Simulation summary

vdW-DF-cx predicts that BaNi$_{2}$P$_{2}$O$_{8}$ in R-3, no. 148 (+1.5% biaxial (10-10) strain at constant perpendicular cell length) has a magnetic moment per atom of 0.0 μ_B/atom.